1. orthorhombic La2Zn3Al5 (Ibam, #72): DFT-r2SCAN B0 78 GPa
2. tetragonal Ti4VMn5 (P4/mmm, #123): r²SCAN + spin-orbit coupling orbital moment μL of V for spins parallel to the c axis -0.022 μ_B, orbital magnetic moment of vanadium with spins along the a axis -0.023 μ_B
3. ScPd4CuGa2 (P4/mmm): DFT-r2SCAN number of 4s electrons per gallium atom in filled states 1.2, EF-referenced center of mass of the occupied Ga 4s partial DOS -7.23 eV, number of 4p electrons per gallium atom in filled states 2.4, EF-referenced center of mass of the occupied Ga 4p partial DOS -3.59 eV
4. tetragonal Sr2La4P3O2 (I4/mmm, #139): r²SCAN+rVV10 ε″ (interband, 0.5 eV) 16, ε″ (interband, 0.75 eV) 10, ε″ (interband, 1 eV) 11, ε″ (interband, 1.25 eV) 5.7, ε″ (interband, 1.5 eV) 5.9, ε″ (interband, 2 eV) 4.9
5. MgCdO2 (I-42d): DFT-r2SCAN number of 4d electrons per cadmium atom in filled states 10, centroid of the occupied Cd 4d PDOS (E_VBM = 0) -6.21 eV, number of 2p electrons per oxygen atom in filled states 5.4, centroid of the occupied O 2p PDOS (E_VBM = 0) -1.52 eV
6. CaAu2Si2 (P4/nmm): DFT-r2SCAN ε″ (interband, 0.5 eV) 48, ε″ (interband, 0.75 eV) 34, ε″ (interband, 1 eV) 20, ε″ (interband, 1.25 eV) 18, ε″ (interband, 1.5 eV) 14, ε″ (interband, 2 eV) 11
7. triclinic MgPd7Au4 (P-1, #2): DFT-r2SCAN resistivity–mean free path product along the worst axis 19.8 ×10⁻¹⁶ Ω m²
8. Y5RuPd4 (P4/mmm): DFT-r2SCAN V/N 21 A^3/atom
9. triclinic CaSi2O5: DFT-r2SCAN stiffness coefficient c44 121 GPa, stiffness coefficient c55 57.6 GPa, stiffness coefficient c66 97.6 GPa, stiffness coefficient c14 -1.8 GPa, stiffness coefficient c15 -27.0 GPa, stiffness coefficient c16 23.4 GPa
10. LiAg2PS4 (I-42m): DFT-HSE06 theoretical bandgap energy 2.8 eV
11. trigonal AgTa2S4 (P3m1, #156): r²SCAN+rVV10 ε″ (interband, 3 eV) 9.5, ε″ (interband, 5 eV) 6.8
12. rhombohedral Ti3V2W(PO4)6 (R3, #146): r²SCAN+U logarithmic volume derivative of the magnetic moment 0.23, modulus of hydrostatic compression 132 GPa
13. hexagonal CeAuGe (P6_3mc, #186): DFT-r2SCAN density ρ 9.77 g/cm³
14. cubic NaEuFeH6 (F-43m, #216): DFT-HSE06 theoretical bandgap energy 1.7 eV
15. monoclinic Cs2S2O7 (C2/c, #15): DFT-r2SCAN average atomic basin volume of cesium from Bader analysis 37.0 Å³, average atomic basin volume of sulfur from Bader analysis 4.0 Å³, average atomic basin volume of oxygen from Bader analysis 18.4 Å³
16. hexagonal Nb4SnC2Te (P-6m2, #187): DFT-r2SCAN ε″ (interband, 3 eV) 12, ε″ (interband, 5 eV) 11
17. monoclinic C11H21N3 (Cc, #9): r²SCAN+rVV10 hole mass along the b-axis 14 m_e, effective mass of holes at 9° to the c-axis 16 m_e
18. orthorhombic Rb2H2Cl3F (Fmm2, #42): DFT-r2SCAN average atomic basin volume of rubidium from Bader analysis 28.6 Å³, average atomic basin volume of hydrogen from Bader analysis 2.1 Å³, average atomic basin volume of chlorine from Bader analysis 35.7 Å³, average atomic basin volume of fluorine from Bader analysis 21.4 Å³
19. Li11Nb12O36 (P1): DFT-r2SCAN stiffness coefficient c44 62.0 GPa, stiffness coefficient c55 66.4 GPa, stiffness coefficient c66 62.0 GPa, stiffness coefficient c14 -2.2 GPa, stiffness coefficient c15 -5.8 GPa, stiffness coefficient c16 -2.7 GPa
20. hcp Zr: DFT-r2SCAN reflectivity at 450 nm 62 %, reflectivity at 550 nm 65 %, reflectivity at 633 nm 63 %, reflectivity at 650 nm 63 %
21. orthorhombic Sc6GaSi2 (Immm, #71): DFT-r2SCAN G-modulus 52.7 GPa, E 130 GPa, lateral contraction ratio ν 0.23, density ρ 3.56 g/cm³, modulus of hydrostatic compression 81.3 GPa, AU 0.18
22. tetragonal Y4Ni3RuSi4 (P-4m2, #115): DFT-r2SCAN total magnetic moment per atom 0.1 μ_B/atom
23. orthorhombic Mg14MnTiO16 (Pmmm, #47): r²SCAN+U principal EFG component Vzz at the Mn site 1.92 ×10²¹ V/m², (Vxx − Vyy)/Vzz at the Mn site 0.22, magnitude of the Mn quadrupole coupling constant 15.3 MHz, highest Mn NQR frequency 4.55 MHz, principal EFG component Vzz at the Ti site -5.28 ×10²¹ V/m², (Vxx − Vyy)/Vzz at the Ti site 0.08
24. monoclinic Zn2MoO4(SeO3) (P2_1, #4): DFT-r2SCAN number of 2p electrons per oxygen atom in filled states 4.9, centroid of the occupied O 2p PDOS (E_VBM = 0) -2.35 eV
25. rhombohedral Ca4MgAl2 (R-3m, #166): DFT-r2SCAN magnitude of the Al quadrupole coupling constant 1.01 MHz, highest Al NQR frequency 0.304 MHz
26. hexagonal ThBeSn (P6_3/mmc, #194): DFT-r2SCAN real permittivity ε′ at 633 nm 0.84, imaginary part of the relative permittivity at 633 nm 16
27. orthorhombic Zr3TaSi2 (Fmm2, #42): DFT-r2SCAN resistivity–mean free path product along the worst axis 45.1 ×10⁻¹⁶ Ω m²
28. orthorhombic Bi2ClF5 (Immm, #71): DFT-r2SCAN magnitude of the Cl quadrupole coupling constant 17.6 MHz, highest Cl NQR frequency 8.84 MHz
29. trigonal KNaMoBr6 (P-31c, #163): r²SCAN+U+rVV10 fully spin-polarised energy range at the top of the valence band 0.31 eV, energy of the other spin channel's band edge above the conduction band minimum 1.55 eV
30. orthorhombic Ag4Zn2Al (Cmmm, #65): DFT-r2SCAN principal EFG component Vzz at the Zn site 0.35 ×10²¹ V/m², (Vxx − Vyy)/Vzz at the Zn site 0.83, magnitude of the Zn quadrupole coupling constant 1.02 MHz, highest Zn NQR frequency 0.277 MHz, principal EFG component Vzz at the Al site 1.36 ×10²¹ V/m², (Vxx − Vyy)/Vzz at the Al site 0.27
31. tetragonal Co3PdPt12 (P4/mmm, #123): DFT-r2SCAN V/N 15 A^3/atom
32. orthorhombic ordered Cu2Te0.5Se2.5 (Pmmn, #59): DFT-r2SCAN number of 4p electrons per selenium atom in filled states 4.4, EF-referenced center of mass of the occupied Se 4p partial DOS -3.61 eV